crystal	space group	case	method	remark	overall reaction energy per atom removed [eV]
α-AlF₃(011̄2) with a single AlF₃ ad-unit	-	reaction Al* + 3 F* + Ga(NMe2)3(g) → AlF2(NMe2)(g) + GaF(NMe2)2(g) at the added Al atom (originally bonded to 5 F), in-plane supercell area: 1.92 nm2	ωB97M-V//r²SCAN+rVV10	r2SCAN+rVV10 missed its lab check on which materials etch	3.48
InF₃(011̄2)	-	reaction In* + 3 F* + 2 SiBr4(g) → In vacancy + InFBr2(g) + 2 SiFBr3(g) at a top In atom (originally bonded to 6 F), in-plane supercell area: 1.17 nm2	r²SCAN+rVV10	this method missed its lab check on which materials etch	2.26
amorphous HfO2 with 6.7 F per nm²	-	reaction Hf* + 4 F* + 4 C2H6(g) → Hf vacancy + Hf(C2H5)4(g) + 4 HF(g) at a top Hf atom (originally bonded to 5 F and 1 O), 1.19 nm² cell	RPBE//r²SCAN+rVV10	r2SCAN+rVV10 missed its lab check on which materials etch; one patch of a glass that a learned potential made; the surface is metastable, as it has a lower form	11.66
ZnF₂(110)	-	reaction Zn* + 2 F* + HCl(g) → Zn vacancy + ZnFCl(g) + HF(g) at a top Zn atom (originally bonded to 5 F), in-plane supercell area: 1.65 nm2	HSE06-D3(BJ)//r²SCAN+rVV10	r2SCAN+rVV10 missed its lab check on which materials etch	2.86
(100) surface of HfF₄ with one extra HfF₄ unit	-	reaction Hf* + 4 F* + Al(CH3)3(g) → HfF3(CH3)(g) + AlF(CH3)2(g) at the added Hf atom (originally bonded to 6 F), in-plane supercell area: 1.52 nm2	RPBE//r²SCAN+rVV10	r2SCAN+rVV10 missed its lab check on which materials etch	0.02
periodic bulk crystal of GaF₃	R-3c	etch reaction GaF3(s) + 2 HI(g) → GaFI2(g) + 2 HF(g)	rev-vdW-DF2//r²SCAN+rVV10	only r2SCAN+rVV10 has a lab check's verdict	1.03
fluorinated (110) face of rutile-phase SnO₂ carrying 9.3 fluorine atoms per square nanometer	-	reaction Sn* + 4 F* + 2 Hhfac(g) → Sn vacancy + SnF2(hfac)2(g) + 2 HF(g) at a top Sn atom (originally bonded to 5 O and 1 F), in-plane supercell area: 1.29 nm2	HSE06-D3(BJ)//r²SCAN+rVV10	r2SCAN+rVV10 missed its lab check on which materials etch; sensitive to the slab's thickness	5.06
β-ZrF₄ (100) surface	-	reaction Zr* + 4 F* + 4 CH3OH(g) → Zr vacancy + Zr(OCH3)4(g) + 4 HF(g) at a top Zr atom (originally bonded to 6 F), in-plane supercell area: 1.54 nm2	RPBE//r²SCAN+rVV10	r2SCAN+rVV10 missed its lab check on which materials etch	2.78
fluorinated α-Al2O3(0001), with 10.2 F per nm²	-	reaction Al* + 3 F* + HI(g) → Al vacancy + AlF2I(g) + HF(g) at a top Al atom (originally bonded to 3 F and 3 O), in a rebuilt form of the surface, 1.37 nm² cell	r²SCAN+rVV10	this method missed its lab check on which materials etch; the starting site has a lower form; the surface has many rebuilt forms, and lower ones may exist	5.05
YF₃(010)	-	reaction Y* + 3 F* + Hhfac(g) → Y vacancy + YF2(hfac)(g) + HF(g) at a top Y atom (originally bonded to 8 F), in-plane supercell area: 1.66 nm2	RPBE//r²SCAN+rVV10	r2SCAN+rVV10 missed its lab check on which materials etch	2.92
bulk NiCl2	R-3m	etch reaction NiCl2(s) + TMEDA(g) → NiCl2(TMEDA)(g) (TMEDA = tetramethylethylenediamine)	r²SCAN+rVV10	-	0.12
NiF2(110)	-	reaction Ni* + 2 F* + Hacac(g) → Ni vacancy + NiF(acac)(g) + HF(g) at a top Ni atom (originally bonded to 5 F), 1.20 nm² cell	r²SCAN+rVV10	this method missed its lab check on which materials etch	4.80
fluorinated wurtzite ZnO(10-10), with 11.9 F per nm²	-	reaction Zn* + 2 F* + 2 HI(g) → Zn vacancy + ZnI2(g) + 2 HF(g) at a top Zn atom (originally bonded to 4 F and 1 O), 1.34 nm² cell	RPBE//r²SCAN+rVV10	r2SCAN+rVV10 missed its lab check on which materials etch; the surface is metastable, as it has a lower form	-0.33
β-ZrF₄(100) with one ZrF₄ adunit	-	reaction Zr* + 4 F* + pyridine(g) → ZrF4(py)(g) (py = pyridine) at the added Zr atom (originally bonded to 6 F), in-plane supercell area: 1.54 nm2	rev-vdW-DF2//r²SCAN+rVV10	not checked against measurements	0.33
periodic bulk crystal of PbF₂	Fm-3m	etch reaction PbF2(s) + Hacac(g) → PbF(acac)(g) + HF(g)	RPBE//r²SCAN+rVV10	only r2SCAN+rVV10 has a lab check's verdict	1.28
MgF₂(110)	-	reaction Mg* + 2 F* + Sn(acac)2(g) → Mg vacancy + MgF(acac)(g) + SnF(acac)(g) at a top Mg atom (originally bonded to 5 F), in-plane supercell area: 1.58 nm2	RPBE//r²SCAN+rVV10	r2SCAN+rVV10 missed its lab check on which materials etch	3.11
bulk Mo	Im-3m	etch reaction Mo(s) + 4 CO(g) → Mo(CO)4(g)	RPBE//r²SCAN+rVV10	only r2SCAN+rVV10 has a lab check's verdict	-1.56
bulk In2O3	Ia-3	etch reaction 1/2 In2O3(s) + 3 HCl(g) + 2 pyridine(g) → InCl3(py)2(g) + 1.5 H2O(g) (py = pyridine)	ωB97M-V//r²SCAN+rVV10	only r2SCAN+rVV10 has a lab check's verdict	-2.49
CuCl2(001)	-	reaction Cu* + 2 Cl* + 2 HBr(g) → Cu vacancy + CuBr2(g) + 2 HCl(g) at a top Cu atom (originally bonded to 4 Cl), 1.67 nm² cell	RPBE//r²SCAN+rVV10	r2SCAN+rVV10 missed its lab check on which materials etch; a lower magnetic state may exist; its electronic state is in doubt	0.80
fluorinated (1̄11) facet of m-ZrO₂ carrying 18.0 F per square nanometre	-	reaction Zr* + 4 F* + 4 SiBr4(g) → Zr vacancy + ZrBr4(g) + 4 SiFBr3(g) at a top Zr atom (originally bonded to already come out onto the surface, 6.4 Å from its site, and has 6 F), reconstructed surface, 1.33 nm² cell	rev-vdW-DF2//r²SCAN+rVV10	r2SCAN+rVV10 missed its lab check on which materials etch; the surface has many rebuilt forms, and lower ones may exist; the surface is metastable, as it has a lower form	0.94
periodic bulk crystal of ScF₃	Pm-3m	etch reaction ScF3(s) + pyridine(g) → ScF3(py)(g) (py = pyridine)	r²SCAN+rVV10	-	2.15
LaF₃(0001)	-	reaction La* + 3 F* + 2 Zn(C2H5)2(g) → La vacancy + LaF(C2H5)2(g) + 2 ZnF(C2H5)(g) at a top La atom (originally bonded to 9 F), in-plane supercell area: 1.33 nm2	HSE06-D3(BJ)//r²SCAN+rVV10	r2SCAN+rVV10 missed its lab check on which materials etch	8.80
periodic bulk crystal of Ga₂O₃	C2/m	etch reaction 1/2 Ga2O3(s) + 3 CF3COOH(g) → Ga(CF3COO)3(g) + 1.5 H2O(g)	HSE06-D3(BJ)//r²SCAN+rVV10	only r2SCAN+rVV10 has a lab check's verdict	0.81
adatom on Cu(111)	-	reaction Cu* + 2 Hhfac(g) → Cu(hfac)2(g) + H2(g) at the added Cu atom (originally bonded to 3 Cu), in-plane supercell area: 1.37 nm2	RPBE//r²SCAN+rVV10	not checked against measurements	0.28